At the GGA-PBE level, ZrTiSi2 (Pmn21) (at 7.5 GPa) shows a distance from silicon to the furthest atom in its first coordination sphere of 2.903 Å and a ΔV/V0 of -4.655 %.
According to GGA-PBEsol, orthorhombic HfTiSi4 (Amm2) (+0.75% uniaxial strain along [100]) has a distance from silicon to the furthest atom in its first coordination sphere of 2.769 Å and an average transverse strain of -0.210 %.
At the GGA-PBEsol level, orthorhombic TiSi2O6 (C222) (+2% uniaxial strain along [100]) shows a distance from silicon to the furthest atom in its first coordination sphere of 1.628 Å and an average transverse strain of -0.690 %.
At the GGA-PBE level, Co2GeSi (P21) (-0.5% uniaxial strain along [010]) shows a distance from silicon to the furthest atom in its first coordination sphere of 2.847 Å and an average transverse strain of 0.154 %.
At the DFT-LDA level, monoclinic MgSiO3 (C2/m) (-1.5% biaxial strain in the (100) plane) shows a distance from silicon to the furthest atom in its first coordination sphere of 1.687 Å and an ε⊥ (normal to the (100) plane) of 1.564 %.
According to GGA-PBEsol, monoclinic HfZrTi2Si4 (Pm) (-1.5% uniaxial strain along [010]) has a distance from silicon to the furthest atom in its first coordination sphere of 2.866 Å and an average transverse strain of 0.461 %.
According to r2SCAN meta-GGA, orthorhombic NiSi (Pmmn) has a distance from silicon to the furthest atom in its first coordination sphere of 2.372 Å.
According to PBE+D3(BJ), orthorhombic Pt3Ni2Ge2Si3 (Cmmm) (at 16 GPa) has a distance from silicon to the furthest atom in its first coordination sphere of 2.653 Å and a ΔV/V0 of -9.266 %.
According to GGA-PBEsol, orthorhombic ZrTiSi4 (Amm2) (+1% biaxial strain in the (001) plane) has a distance from silicon to the furthest atom in its first coordination sphere of 3.074 Å and an ε⊥ (normal to the (001) plane) of -0.738 %.
At the r2SCAN meta-GGA level, orthorhombic VPt2Si3 (Pmc2_1) (+2.4% biaxial strain in the (001) plane) shows a distance from silicon to the furthest atom in its first coordination sphere of 3.050 Å and an ε⊥ (normal to the (001) plane) of -1.422 %.
At the GGA-PBEsol level, SnSi5Ge6 (C2) (-1% biaxial strain in the (010) plane) shows a distance from silicon to the furthest atom in its first coordination sphere of 2.425 Å and an ε⊥ (normal to the (010) plane) of 0.782 %.
According to GGA-PBE, orthorhombic TiVGe2Si2 (F222) has a distance from silicon to the furthest atom in its first coordination sphere of 2.819 Å.
According to GGA-PBEsol, monoclinic Ti2PdNiSi4 (Pm) (+1.2% uniaxial strain along [001]) has a distance from silicon to the furthest atom in its first coordination sphere of 2.963 Å and an average transverse strain of -0.391 %.
At the r2SCAN meta-GGA level, monoclinic GeSi3 (P2/m) (-2.4% biaxial strain in the (100) plane) shows a distance from silicon to the furthest atom in its first coordination sphere of 2.377 Å and an ε⊥ (normal to the (100) plane) of 1.005 %.
At the r2SCAN meta-GGA level, monoclinic SnGeSi5C5 (Cm) (-2% biaxial strain in the (001) plane) shows a distance from silicon to the furthest atom in its first coordination sphere of 1.943 Å and an ε⊥ (normal to the (001) plane) of 0.938 %.
According to GGA-PBEsol, orthorhombic Si2CO6 (C222) (at 5 GPa) has a distance from silicon to the furthest atom in its first coordination sphere of 1.604 Å and a ΔV/V0 of -2.983 %.
At the GGA-PBEsol level, TiGeSi (F222) (-1% biaxial strain in the (001) plane) shows a distance from silicon to the furthest atom in its first coordination sphere of 2.788 Å and an ε⊥ (normal to the (001) plane) of 0.392 %.
According to GGA-PBE, orthorhombic TiSiO4 (Cmmm) (+1% uniaxial strain along [001]) has a distance from silicon to the furthest atom in its first coordination sphere of 1.831 Å and an average transverse strain of -0.315 %.
According to GGA-PBEsol, monoclinic GeSi2O6 (C2) (+0.8% uniaxial strain along [001]) has a distance from silicon to the furthest atom in its first coordination sphere of 1.642 Å and an average transverse strain of -0.184 %.
At the GGA-PBEsol level, orthorhombic Sn2GeSiO8 (Cmmm) shows a distance from silicon to the furthest atom in its first coordination sphere of 1.848 Å.
According to r2SCAN meta-GGA, monoclinic Zr2Ti2Hf3Si5 (C2) (at 6 GPa) has a distance from silicon to the furthest atom in its first coordination sphere of 3.568 Å and a ΔV/V0 of -4.287 %.
At the GGA-PBE level, monoclinic Pt8Ge3Si5 (Pm) (-0.5% biaxial strain in the (001) plane) shows a distance from silicon to the furthest atom in its first coordination sphere of 2.944 Å and an ε⊥ (normal to the (001) plane) of 0.530 %.
According to r2SCAN meta-GGA, GeSi3C3Sn (Pm) (+0.75% uniaxial strain along [001]) has a distance from silicon to the furthest atom in its first coordination sphere of 2.037 Å and an average transverse strain of -0.148 %.
According to GGA-PBE, GeSi3O8 (C2/m) (-1.5% biaxial strain in the (100) plane) has a distance from silicon to the furthest atom in its first coordination sphere of 1.873 Å and an ε⊥ (normal to the (100) plane) of 1.444 %.
According to r2SCAN meta-GGA, monoclinic SnSi4Ge5 (Cm) (-2% uniaxial strain along [001]) has a distance from silicon to the furthest atom in its first coordination sphere of 2.421 Å and an average transverse strain of 0.329 %.
At the GGA-PBEsol level, SnGe2SiO8 (Imm2) (+1.5% biaxial strain in the (100) plane) shows a distance from silicon to the furthest atom in its first coordination sphere of 1.876 Å and an ε⊥ (normal to the (100) plane) of -0.629 %.
According to r2SCAN meta-GGA, monoclinic Ge3Si5C4 (Pm) (+1.2% biaxial strain in the (100) plane) has a distance from silicon to the furthest atom in its first coordination sphere of 2.481 Å and an ε⊥ (normal to the (100) plane) of -1.013 %.
At the GGA-PBE level, TiCoSi (Pnma) (+3% uniaxial strain along [010]) shows a distance from silicon to the furthest atom in its first coordination sphere of 2.668 Å and an average transverse strain of -0.895 %.
According to r2SCAN meta-GGA, orthorhombic Ge5Si (Imm2) (+1.5% biaxial strain in the (001) plane) has a distance from silicon to the furthest atom in its first coordination sphere of 2.431 Å and an ε⊥ (normal to the (001) plane) of -1.048 %.
According to r2SCAN meta-GGA, monoclinic Pt3PdGeSi3 (Pm) (+1.5% biaxial strain in the (100) plane) has a distance from silicon to the furthest atom in its first coordination sphere of 2.929 Å and an ε⊥ (normal to the (100) plane) of -1.396 %.
According to r2SCAN meta-GGA, orthorhombic Ta2NbSi6 (C222) (+1% biaxial strain in the (001) plane) has a distance from silicon to the furthest atom in its first coordination sphere of 2.873 Å and an ε⊥ (normal to the (001) plane) of -0.333 %.
At the GGA-PBEsol level, Ni2GeSi (P21/m) (at 2.5 GPa) shows a distance from silicon to the furthest atom in its first coordination sphere of 2.376 Å and a ΔV/V0 of -1.450 %.